Computed values

Compound  System  Method  Remark  Result
unpassivated (001) face of β-Mo<sub>2</sub>N  ordered monolayer of the thiol C8H18S (R-SH → RS* + ½ H2, R = octyl), Γ = 5.54 molecules nm⁻², 1/cell  rev-vdW-DF2  r2SCAN+rVV10's magnetism here may be an artefact  n(gauche) for the tail bonds 0 per cell; ⟨N<sub>bonds</sub>⟩ (molecule–surface) 3 per molecule; average S–Mo bond length (molecule–surface) 2.63 Å
bare RuAl(110)  ordered monolayer of the phosphonic acid C12H24F3O3P (R-PO(OH)2 → RPO3H* + ½ H2, R = 12,12,12-trifluorododecyl), 3.19 molecules per nm², 2 per cell  rev-vdW-DF2  r2SCAN+rVV10's magnetism here may be an artefact  n(gauche) for the tail bonds 0 per cell; ⟨N<sub>bonds</sub>⟩ (molecule–surface) 2 per molecule; average O–Al bond length (molecule–surface) 1.88 Å; average O–Ru bond length (molecule–surface) 2.24 Å
bare Ir(111)  ordered monolayer of the thiol C10H5F17S (R-SH → RS* + ½ H2, R = 1H,1H,2H,2H-perfluorodecyl), 2.24 molecules per nm², 1 per cell  rev-vdW-DF2  -  n(gauche) for the tail bonds 0 per cell; ⟨N<sub>bonds</sub>⟩ (molecule–surface) 2 per molecule; average S–Ir bond length (molecule–surface) 2.34 Å
bare Mo(110)  ordered monolayer of the phosphonic acid C11H26NO3P (R-PO(OH)2 → RPO3H* + ½ H2, R = 11-aminoundecyl), 4.77 molecules per nm², 1 per cell  rev-vdW-DF2  -  n(gauche) for the tail bonds 0 per cell; ⟨N<sub>bonds</sub>⟩ (molecule–surface) 3 per molecule; average O–Mo bond length (molecule–surface) 2.26 Å
bare α-Al2O3(1-102)  ordered monolayer of the alcohol C4H10O (R-OH → RO* + H*, R = butyl, H* on a surface anion), 4.11 molecules per nm², 1 per cell  rev-vdW-DF2  -  n(gauche) for the tail bonds 0 per cell; ⟨N<sub>bonds</sub>⟩ (molecule–surface) 1 per molecule; length of the bond between the molecule's oxygen atom and the surface aluminum atom 1.83 Å
unpassivated (010) face of β-Ga<sub>2</sub>O<sub>3</sub>  ordered monolayer of the carboxylic acid C5H10O2 (R-COOH → RCOO* + H*, R = butyl, H* on a surface anion), Γ = 4.37 molecules nm⁻², 3/cell  rev-vdW-DF2  -  n(gauche) for the tail bonds 0 per cell; ⟨N<sub>bonds</sub>⟩ (molecule–surface) 1.67 per molecule; average O–Ga bond length (molecule–surface) 2.01 Å
clean Pt(111)  ordered monolayer of the carboxylic acid C9H18O2 (R-COOH → RCOO* + ½ H2, R = octyl), Γ = 5 molecules nm⁻², 1/cell  rev-vdW-DF2  -  n(gauche) for the tail bonds 0 per cell; ⟨N<sub>bonds</sub>⟩ (molecule–surface) 2 per molecule; average O–Pt bond length (molecule–surface) 2.12 Å
bare hexagonal La<sub>2</sub>O<sub>3</sub>(0001)  ordered monolayer of the sulfonic acid C4H10O3S (R-SO3H → RSO3* + H*, R = butyl, H* on a surface anion), Γ = 4.99 molecules nm⁻², 2/cell  rev-vdW-DF2  includes a rearrangement of the surface  n(gauche) for the tail bonds 0 per cell; ⟨N<sub>bonds</sub>⟩ (molecule–surface) 4 per molecule; average O–La bond length (molecule–surface) 2.74 Å
bare (110)-oriented RuO<sub>2</sub> surface  ordered monolayer of the thiol C4H10S (R-SH → RS* + H*, R = butyl, H* on a surface anion), Γ = 3.4 molecules nm⁻², 2/cell  rev-vdW-DF2  r2SCAN+rVV10's magnetism here may be an artefact; without spin, though the layer may be magnetic  n(gauche) for the tail bonds 0 per cell; ⟨N<sub>bonds</sub>⟩ (molecule–surface) 1 per molecule; average S–Ru bond length (molecule–surface) 2.33 Å
bare tetragonal SrTiO3(001), SrO-ended  ordered monolayer of the carboxylic acid C11H5F17O2 (R-COOH → RCOO* + H*, R = 1H,1H,2H,2H-perfluorodecyl, H* on a surface anion), Γ = 2.2 molecules nm⁻², 2/cell  rev-vdW-DF2  -  n(gauche) for the tail bonds 1 per cell; ⟨N<sub>bonds</sub>⟩ (molecule–surface) 2.5 per molecule; average O–Sr bond length (molecule–surface) 2.48 Å; length of the bond between the molecule's fluorine atom and the surface strontium atom 2.92 Å
bare m-ZrO<sub>2</sub>(001) surface  ordered monolayer of the carboxylic acid C11H5F17O2 (R-COOH → RCOO* + H*, R = 1H,1H,2H,2H-perfluorodecyl, H* on a surface anion), Γ = 2.48 molecules nm⁻², 2/cell  rev-vdW-DF2  includes a rearrangement of the surface  n(gauche) for the tail bonds 0 per cell; ⟨N<sub>bonds</sub>⟩ (molecule–surface) 2 per molecule; average O–Zr bond length (molecule–surface) 2.21 Å
bare (110)-oriented NiAl surface  ordered monolayer of the carboxylic acid C12H24O3 (R-COOH → RCOO* + ½ H2, R = 11-hydroxyundecyl), Γ = 3.46 molecules nm⁻², 2/cell  rev-vdW-DF2  -  n(gauche) for the tail bonds 0 per cell; ⟨N<sub>bonds</sub>⟩ (molecule–surface) 2 per molecule; average O–Al bond length (molecule–surface) 1.91 Å
β-Si<sub>3</sub>N<sub>4</sub>(0001) surface with 6.0 OH/nm² and 6.0 NH/nm²  ordered monolayer of the silanetriol C12H25F3O3Si (O-H* + R-Si(OH)3 → O-Si(OH)2R* + H2O, R = 12,12,12-trifluorododecyl), Γ = 2 molecules nm⁻², 1/cell  rev-vdW-DF2  the silanes aren't cross-linked  n(gauche) for the tail bonds 0 per cell; ⟨N<sub>bonds</sub>⟩ (molecule–surface) 1 per molecule; length of the bond between the molecule's silicon atom and the surface oxygen atom 1.65 Å
pristine (110) surface of rutile TiO<sub>2</sub>  ordered monolayer of the carboxylic acid C12H24O3 (R-COOH → RCOO* + H*, R = 11-hydroxyundecyl, H* on a surface anion), Γ = 5.23 molecules nm⁻², 2/cell  rev-vdW-DF2  sensitive to the slab's thickness; not every molecule is bonded to the surface; protons moved, so the layer isn't quite the equation's product  n(gauche) for the tail bonds 0 per cell; ⟨N<sub>bonds</sub>⟩ (molecule–surface) 1 per molecule; average O–Ti bond length (molecule–surface) 2.06 Å
clean Cu(110)  ordered monolayer of the phosphonic acid C12H27O3P (R-PO(OH)2 → RPO3H* + ½ H2, R = dodecyl), Γ = 4.46 molecules nm⁻², 2/cell  rev-vdW-DF2  -  n(gauche) for the tail bonds 0 per cell; ⟨N<sub>bonds</sub>⟩ (molecule–surface) 2.5 per molecule; average O–Cu bond length (molecule–surface) 2.02 Å
bare Ag(111)  ordered monolayer of the phosphonic acid C11H23O3P (R-PO(OH)2 → RPO3H* + ½ H2, R = undec-10-enyl), 4.63 molecules per nm², 1 per cell  rev-vdW-DF2  -  n(gauche) for the tail bonds 0 per cell; ⟨N<sub>bonds</sub>⟩ (molecule–surface) 3 per molecule; average O–Ag bond length (molecule–surface) 2.40 Å
bare wurtzite ZnO(10-10)  ordered monolayer of the amine C8H19N (R-NH2 → RNH2*, R = octyl), 3.98 molecules per nm², 2 per cell  rev-vdW-DF2  -  n(gauche) for the tail bonds 0 per cell; ⟨N<sub>bonds</sub>⟩ (molecule–surface) 1 per molecule; average N–Zn bond length (molecule–surface) 2.08 Å
clean Co(0001)  ordered monolayer of the carboxylic acid C7H5F9O2 (R-COOH → RCOO* + ½ H2, R = 1H,1H,2H,2H-perfluorohexyl), Γ = 3.17 molecules nm⁻², 1/cell  rev-vdW-DF2  -  n(gauche) for the tail bonds 0 per cell; ⟨N<sub>bonds</sub>⟩ (molecule–surface) 2 per molecule; average O–Co bond length (molecule–surface) 1.98 Å
clean Nb(110)  ordered monolayer of the thiol C12H26S (R-SH → RS* + ½ H2, R = dodecyl), Γ = 5.21 molecules nm⁻², 2/cell  rev-vdW-DF2  -  n(gauche) for the tail bonds 0 per cell; ⟨N<sub>bonds</sub>⟩ (molecule–surface) 4 per molecule; average S–Nb bond length (molecule–surface) 2.65 Å
clean Au(111)  ordered monolayer of the carboxylic acid C7H5F9O2 (R-COOH → RCOO* + ½ H2, R = 1H,1H,2H,2H-perfluorohexyl), Γ = 2.29 molecules nm⁻², 1/cell  rev-vdW-DF2  without the herringbone reconstruction  n(gauche) for the tail bonds 0 per cell; ⟨N<sub>bonds</sub>⟩ (molecule–surface) 2 per molecule; average O–Au bond length (molecule–surface) 2.25 Å
OH-terminated 4H-SiC(0001), one OH per outermost Si atom  ordered monolayer of the aminosilane C16H37NSi (O-H* + R-SiMe2(NMe2) → O-SiMe2R* + HNMe2, R = dodecyl), Γ = 2.04 molecules nm⁻², 1/cell  rev-vdW-DF2  on the hexagonally stacked one of this polytype's two terraces  n(gauche) for the tail bonds 0 per cell; ⟨N<sub>bonds</sub>⟩ (molecule–surface) 1 per molecule; length of the bond between the molecule's silicon atom and the surface oxygen atom 1.68 Å
bare WC(0001), ending in W  ordered monolayer of the carboxylic acid C5H10O2 (R-COOH → RCOO* + ½ H2, R = butyl), 3.9 molecules per nm², 2 per cell  rev-vdW-DF2  a carboxylate has bent over, and binds through its carbon too  n(gauche) for the tail bonds 0 per cell; ⟨N<sub>bonds</sub>⟩ (molecule–surface) 3.5 per molecule; average O–W bond length (molecule–surface) 2.05 Å; average C–W bond length (molecule–surface) 2.48 Å
bare monoclinic HfO2(001)  ordered monolayer of the thiol C6H5F9S (R-SH → RS* + H*, R = 1H,1H,2H,2H-perfluorohexyl, H* on a surface anion), 1.9 molecules per nm², 1 per cell  rev-vdW-DF2  includes a rearrangement of the surface  n(gauche) for the tail bonds 0 per cell; ⟨N<sub>bonds</sub>⟩ (molecule–surface) 2 per molecule; average S–Hf bond length (molecule–surface) 2.67 Å
clean Ni(111)  ordered monolayer of the thiol C8H18S (R-SH → RS* + ½ H2, R = octyl), Γ = 5.5 molecules nm⁻², 2/cell  rev-vdW-DF2  -  n(gauche) for the tail bonds 0 per cell; ⟨N<sub>bonds</sub>⟩ (molecule–surface) 2.5 per molecule; average S–Ni bond length (molecule–surface) 2.21 Å